DFT results

When the intermediate in the aqueous cleavage of the Y-O bond of Y(OH)2(H2O)-OSi(OH)3 (a cluster model of a silicate of Y) by HF (3 further explicit waters, etchant at 1 mol/L, a path on which the metal first binds the new group; at this point: with the bond whole and a new group other than water on the metal) is calculated with ωB97M-V/SMD//B3LYP-D4, the Y(central)–O(leaving) Wiberg index is 0.60, the intrinsic atomic orbital (IAO) charge on the Y center is 1.44 e, the IAO atomic charge on the departing O atom is -1.01 e and the new-bond Y–F Wiberg index is 0.61.

When the third transition state (TS3) on the pathway in which HF2⁻ attacks YF2(H2O)-OY(OH)2(H2O) (a cluster representing Y2O3) in water and cleaves its Y–O bond (3 further explicit waters, etchant at 1 mol/L, a path on which the metal first binds the new group; at this point: Y-O breaks) is calculated with ωB97M-V/SMD//B3LYP-D4, the Y(central)–O(leaving) Wiberg index is 0.10.